DFT results

| crystal | theory | remark | result |
|---|---|---|---|
| adjacent substitutional niobium (on the tungsten site) and fluorine (on the selenium site) in free-standing monolayer 2H-WSe2 | rev-vdW-DF2 | a lower bound, as the guest's own compounds aren't counted; not checked against measurements | neutral defect formation energy under W-rich conditions (Nb referenced to bcc Nb, F to F2 gas) -3.50 eV; neutral defect formation energy under Se-rich conditions (Nb referenced to bcc Nb, F to F2 gas) -4.25 eV |
| Zr-for-B substitution in a suspended h-BN monolayer | DFT-HSE06 | depends on the cell's size; not checked against measurements | neutral-defect formation energy vs. hcp Zr and α-B 4.16 eV |
| pair of neighbouring N_Te substitutional defects in the same plane of a free-standing 2H-MoTe2 monolayer | DFT-HSE06 | not checked against measurements | formation enthalpy of the neutral defect with respect to N2(g) and Te(s) 2.37 eV |
| substitutional Lu on the W site in freestanding 2H-WS2 monolayer | DFT-HSE06 | a lower bound, as the guest's own compounds aren't counted; not checked against measurements | E_form (neutral, W-rich, hcp Lu reservoir) 0.96 eV; E_form (neutral, S-rich, hcp Lu reservoir) -1.78 eV |
| Nb_i (intralayer) in free-standing monolayer 2H-MoS2 | rev-vdW-DF2 | the same atoms are lower as another defect; not checked against measurements | E^f[D^0] with bcc Nb as the Nb reservoir 4.21 eV |
| adsorbed Cr atom (Cr_ad) on free-standing monolayer 1T-PtSe2 | rev-vdW-DF2 | the same atoms are lower as another defect; not checked against measurements | E^f[D^0] with bcc Cr as the Cr reservoir 2.29 eV |